At the r²SCAN level, Hf₃Zr₂Al (space group Cmmm, orthorhombic) shows a unscreened plasma energy of free electrons of 3.25 eV, a least unscreened plasma energy over polarisations of 2.95 eV, a lowest plasmon of 16.93 eV, a plasmonic quality −ε1/ε2 at 633 nm of 0.23, a sunlight absorbed by an opaque piece of 38 % and a daylight through a 10 nm film of 23 %.